According to r²SCAN (VASP, relaxed, k points: 4), P for Si in the film (site 9, with 6 Ti and 3 Si as neighbours) at a contact of amorphous Ti0.50Si0.50 on Si, sample 1 has a segregation energy E_seg from the bulk of -0.97 eV, a change in electron Schottky barrier height of 0.024 eV and a dopant-induced volume change ΔV of 0.532 Å³.

According to HSE06 with spin–orbit coupling, B for Si in plane 4 (site 2, with 4 Si as neighbours) at a contact of amorphous Ti0.50Si0.50 on Si, sample 5 has a segregation energy E_seg from the bulk of -0.9 eV and a change in electron Schottky barrier height of 0.667 eV.